1. MoW3Se6Te2, free-standing 2D crystal, -1% uniaxial strain in its plane, at right angles to a shortest lattice vector: HSE06@PBE (remark: doubtful) ionisation energy 4.89 eV
2. MgGeN2 in R3m: GGA-PBE (remark: without LO-TO splitting) highest phonon wavenumber at q = 0 (without LO–TO splitting) 797 1/cm
3. HfTiO4 in P-4m2: GW (G0W0 from PBE) calculated direct band gap 3.979 eV
4. RuWO5 in Amm2, +1.5% biaxial strain in the (100) plane, other dimensions held: r2SCAN meta-GGA calculated band gap 0.00 eV
5. WMo2ReSe8 in Pmm2, -2% biaxial strain in the (010) plane: GFN1-xTB (tight binding) (remark: doubtful: it relaxed to a cell whose proportions differ from the given one's by over 8%) electronic density of states near the Fermi level (within about 0.4 eV) 0.246 states/eV per atom, E_strained − E_unstrained 6.928 meV/atom, ⟨σ∥⟩ (tension positive) -2.755 GPa
6. Al4Se3S in P3m1: PBE+D3(BJ) lattice parameter a 3.684 Å, lattice parameter c 16.16 Å, volumetric mass density 3.294 g/cm³, average nearest-neighbor distance 2.418 Å, shortest Se nearest-neighbour distance 2.439 Å, maximum distance from Se to its first-shell neighbors 2.440 Å
7. HfTa2C3 in Cmcm: DFT-LDA atomic volume 11.1 Å³ per atom
8. Sr2GaAl2Ge in Pmm2, -0.75% biaxial strain in the (100) plane: GGA-PBEsol atomic volume 25.3 Å³ per atom
9. MgZn in P63/mmc, +2.4% uniaxial strain along [0001], other dimensions held: GGA-PBE (remark: doubtful) E_strained − E_unstrained 1.525 meV/atom
10. Co5Ge2Si3 in P4/mmm: GGA-PBE total magnetic moment per atom 0.27 Bohr magnetons per atom
11. InGa3N2As2 in Pm: GGA-PBE electronic density of states near the Fermi level (within about 0.2 eV) 0.126 states/eV per atom
12. GaAlAsBi in Pmm2, +2% uniaxial strain along [001]: r2SCAN meta-GGA calculated band gap 0.00 eV